We ran HSE06 on MnFeSi2 (100) (P21, monoclinic) (4.4 Å film) and found that its calculated E_g is 0.0 eV. We ran r²SCAN+SOC on Y5IrZn4 (110) (P4/mmm, tetragonal) (4.9 Å film) (remark: doubtful: it includes the strain energy of another functional's geometry) and found that its E_surf is 1.2 J m-2. When VTe2 (R3m) is calculated with LDA (remark: doubtful: it includes the strain energy of another functional's geometry), the ΔE_f is -0.3 eV/atom. When the (101) surface of Sc4ZrPd5 (P4/mmm) (9.5 Å film) is calculated with r2SCAN, the electronic DOS in a window of about ±0.2 eV centered on the Fermi energy is 0.731 states/eV per atom. We ran AM05 on a neutral Sn vacancy (site 1 of 3) in AuCu4Sn3 (Pmm2) (32-atom cell, from the pure elements) (remark: doubtful: it includes the strain energy of another functional's geometry) and found that its formation enthalpy is 2.3 eV. We ran DD-RSH-CAM on Ga4Si2SeS (I-4) and found that its calculated E_g is 1.8 eV. We ran PBEsol on KSnH (P21/m, monoclinic) and found that its volume is 27 A^3/atom. We ran r²SCAN+D3(BJ)-ATM on substitutional bismuth on the tellurium site (Bi_Te) in K3NbSe2Te2 (Fmm2, orthorhombic) (1 in 8) and found that its total spin magnetic moment of the cell is 1 μB and its largest atomic spin magnetic moment is 0.341 μB. When a neutral Mg vacancy in Mg2ScPd3 (P4/mmm) (48-atom cell) is calculated with HSE06, the electronic DOS in a window of about ±0.4 eV centered on the Fermi energy is 0.361 states/eV per atom. We ran r2SCAN on K2SrZn2S4 (C2/m, monoclinic) and found that its a is 15.73 Å, its lattice parameter b is 4.026 Å and its c-axis lattice parameter is 7.952 Å. We ran HSE06 on Nb3W4Mo (110) (P4mm, tetragonal) (4.5 Å film) and found that its calculated E_g is 0.0 eV. When Co3Ni3Cu (P63/m, hexagonal) is calculated with r²SCAN+rVV10 (remark: doubtful: it includes the strain energy of another functional's geometry), the ΔE_f is 0.1 eV/atom. When MgCd2ZnTeS3 (Cm) is calculated with PBEsol, the electron band mass is 0.15 m0. When Rb2AsOF5 (I4mm) is calculated with r²SCAN+D3(BJ), the electron band mass is 0.80 m0. When Sc7Co2S2 (Imm2, orthorhombic) is calculated with PET-OMat-S (machine-learned potential), the ΔE_f is -0.8 eV/atom. When substitutional copper on the zinc site (Cu_Zn) in CdZn2S2Te (Imm2, orthorhombic) (25% Cu) is calculated with LAK (remark: doubtful), the total spin magnetic moment of the cell is 0.405 μB and the largest atomic spin magnetic moment is 0.112 μB. We ran r2SCAN on a neutral nickel antisite on the ruthenium site (Ni_Ru) in Ru2Ir9Ni (P4/mmm, tetragonal) (48-atom cell) and found that its average outward movement of the atoms coordinating the defect site is -0.003 Å and its largest host-atom relaxation distance is 0.035 Å. When Cu2BiO4 (C2/c, monoclinic) is calculated with PBEsol+DMFT, the highest long-lived on-site d-electron moment in the paramagnetic (PM) phase is 0.323 μB and the largest unscreened (instantaneous) d-shell local moment is 0.866 μB. When a 2D sheet of ScSb5Se3Te6 (Cm, monoclinic) (2 layers) is calculated with LDA, the calculated direct band gap is 0.584 eV. When a neutral gold antisite on the silicon site (Au_Si) in AuCuSi2 (P2/m, monoclinic) (32-atom cell, from the pure elements) is calculated with HSE06 (remark: doubtful: it includes the strain energy of another functional's geometry), the formation enthalpy is 1.0 eV. We ran HSE06+D3(BJ) on a 2D sheet of NiTeS (P3m1, trigonal) (2 layers) (remark: doubtful) and found that its work function φ is 4.3 eV. We ran PBEsol on a neutral Mg interstitial in MgIn7 (Fm-3m) (32-atom cell) (remark: doubtful) and found that its electronic DOS in a window of about ±0.4 eV centered on the Fermi energy is 0.468 states/eV per atom. When a neutral Ag vacancy in AgIn3As2Se2 (P-4m2) (32-atom cell, from the pure elements) is calculated with optB86b-vdW (remark: doubtful: it includes the strain energy of another functional's geometry), the formation enthalpy is 0.6 eV. We ran r²SCAN+SOC on a neutral platinum vacancy (V_Pt) in Ti3Pt2Ga (P4/mmm, tetragonal) (24-atom cell, from the pure elements) and found that its formation enthalpy is 3.2 eV.